Calculated properties

magnesium oxide in No. 166 was studied in r2SCAN shifted to the HSE06 gap, where its direct absorption onset at α = 1 μm⁻¹ equals 5.88 eV, its theoretical optical absorption onset relative to Eg equals 0.05 eV, its direct absorption onset at α = 10 μm⁻¹ equals 6.71 eV, its direct absorption coefficient at 589 nm equals 0.00 per μm and its ideal solar cell efficiency for a 0.5 μm thick absorber with direct absorption only equals 0.0 %.
Ag3CaZn2 in No. 63 was studied in r2SCAN meta-GGA, where its worst-axis ρ0λ equals 24.5 ×10⁻¹⁶ Ω m².